Calculations on a freestanding (010)-oriented ZrO₂ thin film 8 cation layers thick, cut from the ferroelectric orthorhombic Pca2_1 phase (polar axis c, with 2 H2O taken up on each face per 27 Å² cell) with r2SCAN+rVV10 (remark: this method missed its lab check) yield an E_surf (mean of both faces, relative to the crystal and free H2O at 0 K) of -0.12 J m⁻² and a [E(slab + n H₂O) − E(bare slab) − n E(H₂O)]/n of -1.856 eV.

With HSE06, we obtain for a Si dangling bond (backed by three Si, a centre of the Pb family) with added SH near the interface of interface between SiO₂ and Si(001) in model 3 (0.9 Å into the Si from interface 1) (remark: one site in one model; shallow levels aren't counted; a lower structure may be missing) a stable charge state throughout the Si band gap of 0.00 e.

Calculations on the removal of one surface atom as NH3(g) on GaN(0001) (0.75 ML OH and 0.25 ML H₂O filling the Ga top sites) + 3.8 HCl adsorbed per nm² (1.05 nm² cell) with rev-vdW-DF2//r2SCAN+rVV10 (remark: not checked against measurements; a rebuilt layer, which a real surface needn't reach; an upper bound; the polar slab has an unscreened field; the starting surface has a lower form) yield a ΔE_rem (minimum over sites found, any ligands supplied by the surface) of 2.22 eV.

With r2SCAN, we obtain for a missing oxygen atom in hexagonal lanthanum oxide (in its lowest form at each charge) (remark: the supercell may bias an open shell's anisotropy; not checked against measurements) a lowest eigenvalue of the elastic dipole tensor in charge state +1, with the Fermi level at the VBM (positive for lattice expansion) of 2.9 eV, a second-largest principal value of the elastic dipole tensor P_ij at q = +1 with the Fermi level at the valence band edge (positive sign for expansion) of 3.8 eV and a maximum principal elastic dipole, charge +1, E_F − E_VBM = 0 (positive for expansion) of 3.8 eV.

With r2SCAN+rVV10, we obtain for a surface O atom (bonded to Si, and to Ga of the adsorbate; 0.3 Å below the adsorbate-free surface's top heavy atom) beside the adsorbed product of the step O-H* + GaMe3 → O-GaMe2* + CH4 on (101) face of alpha-cristobalite SiO₂ carrying 4.9 hydroxyls per square nanometre as single silanols (coverage 0.61 per nm²) (remark: the product may have lower forms) an O–Si bond length of 1.59 Å and an O(surface)-Ga(adsorbate) bond distance of 1.87 Å.

With PBEsol on rescaled r2SCAN geometries, we obtain for a freestanding 0.72 nm (110) film of cubic scandium trialuminide (space group Pm3̄m) (5 atomic layers, both faces Al-terminated) (remark: this method missed its lab check on elements' work functions) a WF of 4.14 eV.

With LAK on r2SCAN geometries, we obtain for an O atom (bonded to 4 Zn at 1.90 to 2.05 Å) in amorphous In-Ga-Zn oxide (In:Ga:Zn = 1:1:2) (defect-free, quenched sample 5) (remark: such values missed their lab check; a learned potential made the glass) an electric quadrupole coupling constant C_Q of the O-17 nucleus of -0.78 MHz.

With ωB97M-V//ωB97X-D3(BJ), we obtain for the gas-phase dissociative electron attachment e⁻ + Ni(CO)3(thf) → Ni(CO)2(thf)⁻ (as loosely held pieces) + CO (thf: tetrahydrofuran) (remark: not checked against measurements; the double hybrid and the other functionals disagree) a thermochemical threshold E_th(0 K) of 0.88 eV.

Calculations on the 8-formula-unit perovskite BaTiO₃ cell containing 2 Al in place of Ti and 1 vacant O site (lowest arrangement found, stress-free, space group P4mm, pseudocubic axes a ≤ b ≤ c, single domain at 0 K and fixed strain) with LDA (remark: the same calculation in r2SCAN+rVV10 missed its lab check; the cell is polar, so this may be a frozen ferroelectric's response) yield a dielectric constant along b between fields of ±1 MV/cm of 80.7, a change in polarization along b on applying 1 MV/cm of 7.05 μC cm⁻² and an energy storage density at 1 MV/cm along b of 3.31 J/cm³.

Calculations on the originally bare (101̄0) face of wurtzite-type ZnO after uptake of 8.9 HCl molecules per square nanometer (1.34 nm² cell) with r2SCAN+rVV10 (remark: a rebuilt layer, which a real surface needn't reach) yield a Bader charge state (average net charge) of newly added H attached to 1 O of 0.61 e and a d(H-O), mean for added H bonded to 1 O of 0.976 Å.

With r2SCAN on r2SCAN+rVV10 geometries, we obtain for a C atom (bonded to H, 2 C and Ti; one of 10 alike) of gaseous bis(cyclopentadienyl)dimethyltitanium (TiCp2Me2) (isolated molecule) a Q_Bader of C (ground state) of -0.16 e, a q_Bader(C) with the core hole (hole charge included) of -1.27 e and a full span of initial-state C 1s XPS shifts within the set of like atoms (highest − lowest) of 0.10 eV.

Calculations on zinc blende AlN (stress-free) with r2SCAN+rVV10 yield a mean net Bader charge of Al of 2.49 e and a mean net Bader charge of N of -2.49 e.